DFT results

crystal	case	method	remark	VBM position with the wurtzite VBM as zero, anion-aligned [eV]	shift of the conduction band minimum from its wurtzite-phase value, referenced to the anions [eV]
rock salt Ga0.75Sc0.25N with B on 2.08% of the cation sites	stress-free, one quasi-random Ga35Sc12BN48 cell	HSE06 on r2SCAN+rVV10 geometries	not checked against measurements	0.53	-0.34
Mg-Hf codoped zincblende AlN with 16.7% and 16.7% of the cations replaced, respectively	fully relaxed, single Al32Mg8Hf8N48 SQS	HSE06 on r2SCAN+rVV10 geometries	not checked against measurements	-0.38	-0.60
layered h-AlN (constrained flat) doped with 8.33 cat.% Ca and with O on 8.33% of the anion sites	fully relaxed, single Al44Ca4N44O4 SQS	HSE06 on r2SCAN+rVV10 geometries	not checked against measurements	0.64	0.25
ZnO with 4.17% cation-site Sc doping compensated by 2.08% cation-site vacancies in the layered-hexagonal (h-BN-type) phase, layers held planar	fully relaxed, single Zn45Sc2O48 SQS	HSE06 on r2SCAN+rVV10 geometries	not checked against measurements	-0.21	0.05
AlN in the NaCl (B1) structure containing 16.7% ytterbium on the metal sites	fully relaxed, single Al40Yb8N48 SQS	HSE06 on r2SCAN+rVV10 geometries	not checked against measurements; 4f levels left out	1.20	-0.32
zinc and hafnium co-doped GaN, hexagonal BN-like polymorph with planarity enforced, 4.17% and 4.17% of cation sites respectively	fully relaxed, single Ga44Zn2Hf2N48 SQS	HSE06 on r2SCAN+rVV10 geometries	not checked against measurements	0.44	-0.03
zinc blende GaN doped with Zr on 18.8% of cation sites, charge-compensated by cation vacancies on 6.25% of cation sites	fully relaxed, single Ga36Zr9N48 SQS	HSE06 on r2SCAN+rVV10 geometries	not checked against measurements	0.07	-0.06
GaN in the NaCl (B1) structure containing 12.5% calcium and 12.5% titanium on the metal sites	fully relaxed, single Ga36Ca6Ti6N48 SQS	HSE06 on r2SCAN+rVV10 geometries	not checked against measurements	-0.23	0.25
B3-type Al0.83Sc0.17N with Lu at 2.08% cation-site occupancy	fully relaxed, single Al39Sc8LuN48 SQS	HSE06 on r2SCAN+rVV10 geometries	not checked against measurements	-0.03	-0.99
layered h-AlN (constrained flat) doped with 4.17 cat.% Mg and with O on 4.17% of the anion sites	fully relaxed, single Al46Mg2N46O2 SQS	HSE06 on r2SCAN+rVV10 geometries	not checked against measurements	1.06	0.37
zinc blende AlN with Mg on 4.17% of the cation sites and Sn on 4.17% of the cation sites	stress-free, one quasi-random Al44Mg2Sn2N48 cell	HSE06 on r2SCAN+rVV10 geometries	not checked against measurements	0.56	-0.60
Be-Hf codoped zincblende AlN with 4.17% and 4.17% of the cations replaced, respectively	fully relaxed, single Al44Be2Hf2N48 SQS	HSE06 on r2SCAN+rVV10 geometries	not checked against measurements	0.17	-1.30
beryllium-substituted bulk GaN in the graphite-like hexagonal phase (sheets held planar, 18.8% of cations substituted, compensated by removing 6.25% of the nitrogen)	fully relaxed, single Ga39Be9N45 SQS	HSE06 on r2SCAN+rVV10 geometries	not checked against measurements	0.32	0.13
rock salt Al0.67Sc0.33N with Si on 12.5% of the cation sites and compensating vacancies on 4.17% of the cation sites	stress-free, one quasi-random Al24Sc16Si6N48 cell	HSE06 on r2SCAN+rVV10 geometries	not checked against measurements	0.06	-0.94
Zn-Ti codoped zincblende GaN with 25% and 25% of the cations replaced, respectively	fully relaxed, single Ga24Zn12Ti12N48 SQS	HSE06 on r2SCAN+rVV10 geometries	not checked against measurements	-0.01	-0.18
B3-type AlN with B at 16.7% cation-site occupancy	fully relaxed, single Al40B8N48 SQS	HSE06 on r2SCAN+rVV10 geometries	not checked against measurements	-0.15	-1.52
zinc-substituted bulk Al0.67Sc0.33N in the graphite-like hexagonal phase (sheets held planar, 6.25% of cations substituted, compensated by removing 2.08% of the nitrogen)	fully relaxed, single Al29Sc16Zn3N47 SQS	HSE06 on r2SCAN+rVV10 geometries	not checked against measurements	0.92	-0.27
beryllium-substituted bulk AlN in the graphite-like hexagonal phase (sheets held planar, 6.25% of cations substituted, compensated by removing 2.08% of the nitrogen)	fully relaxed, single Al45Be3N47 SQS	HSE06 on r2SCAN+rVV10 geometries	not checked against measurements	1.02	0.50
zinc blende AlN with Ca on 8.33% of the cation sites and Hf on 8.33% of the cation sites	stress-free, one quasi-random Al40Ca4Hf4N48 cell	HSE06 on r2SCAN+rVV10 geometries	not checked against measurements	0.08	-0.52
Er-substituted GaN in the layered hexagonal phase, kept flat, with Er at 4.17% cation-site occupancy	fully relaxed, single Ga46Er2N48 SQS	HSE06 on r2SCAN+rVV10 geometries	not checked against measurements; 4f levels left out	0.58	-0.04
Ga-substituted AlN in the layered hexagonal phase, kept flat, with Ga at 16.7% cation-site occupancy	fully relaxed, single Al40Ga8N48 SQS	HSE06 on r2SCAN+rVV10 geometries	not checked against measurements	1.10	0.25
rock salt GaN with In on 50% of the cation sites	stress-free, one quasi-random Ga24In24N48 cell	HSE06 on r2SCAN+rVV10 geometries	not checked against measurements	0.25	0.22
rock salt AlN with Sc on 41.7% of the cation sites	stress-free, one quasi-random Al28Sc20N48 cell	HSE06 on r2SCAN+rVV10 geometries	not checked against measurements	1.10	-0.87
rock salt ZnO with Sr on 16.7% of the cation sites	stress-free, one quasi-random Zn40Sr8O48 cell	HSE06 on r2SCAN+rVV10 geometries	not checked against measurements	0.11	0.17
layered hexagonal (flat-constrained) Ga0.75Sc0.25N anion-doped with O on 12.5% of anion sites and charge-compensated by vacancies on 4.17% of cation sites	fully relaxed, single Ga34Sc12N42O6 SQS	HSE06 on r2SCAN+rVV10 geometries	not checked against measurements	0.39	-0.02
B3-type Ga0.75Sc0.25N with Lu at 2.08% cation-site occupancy	fully relaxed, single Ga35Sc12LuN48 SQS	HSE06 on r2SCAN+rVV10 geometries	not checked against measurements	-0.14	-0.20
B3-type Al0.83Sc0.17N with Y at 12.5% cation-site occupancy	fully relaxed, single Al34Sc8Y6N48 SQS	HSE06 on r2SCAN+rVV10 geometries	not checked against measurements	-0.04	-0.56
B3-type Al0.67Sc0.33N with Lu at 4.17% cation-site occupancy	fully relaxed, single Al30Sc16Lu2N48 SQS	HSE06 on r2SCAN+rVV10 geometries	not checked against measurements	-0.10	-0.72
AlN in the NaCl (B1) structure containing 16.7% indium on the metal sites	fully relaxed, single Al40In8N48 SQS	HSE06 on r2SCAN+rVV10 geometries	not checked against measurements	0.73	1.34
B3-type AlN with Nd at 25% cation-site occupancy	fully relaxed, single Al36Nd12N48 SQS	HSE06 on r2SCAN+rVV10 geometries	not checked against measurements; 4f levels left out	-0.07	-0.02
B3-type AlN with Sc at 16.7% cation-site occupancy	fully relaxed, single Al40Sc8N48 SQS	HSE06 on r2SCAN+rVV10 geometries	not checked against measurements	-0.23	-1.04
GaN in the NaCl (B1) structure containing 12.5% zinc and 12.5% zirconium on the metal sites	fully relaxed, single Ga36Zn6Zr6N48 SQS	HSE06 on r2SCAN+rVV10 geometries	not checked against measurements	0.02	-0.22